## LaY₂ScAs₄ (space group No. 10)
r2SCAN+rVV10 results
field gradient Vzz (La): 0.34 ×10²¹ V/m²
field gradient's asymmetry (La): 0.03
quadrupole coupling size (La): 1.70 MHz
highest NQR line (La): 0.364 MHz
field gradient Vzz (Sc): -0.29 ×10²¹ V/m²
field gradient's asymmetry (Sc): 0.11

## C₃₄H₂₆Co₂N₈O₁₀ (space group No. 2)
r2SCAN+rVV10 results
volume: 10.4 Å³/atom

## Y₃IrAu₂Zn₃ (space group No. 189)
r²SCAN results
electrons per atom (filled shells, Y 4d): 2.3
band centre from the Fermi level (filled shells, Y 4d): -2.60 eV
electrons per atom (filled shells, Ir 5d): 8.4
band centre from the Fermi level (filled shells, Ir 5d): -2.49 eV
electrons per atom (filled shells, Au 5d): 9.6
band centre from the Fermi level (filled shells, Au 5d): -5.35 eV

## Rh₂BiSb (space group No. 14)
r²SCAN results
electrons per atom (filled shells, Sb 5s): 1.6
band centre from the Fermi level (filled shells, Sb 5s): -10.21 eV
electrons per atom (filled shells, Sb 5p): 3.1
band centre from the Fermi level (filled shells, Sb 5p): -4.08 eV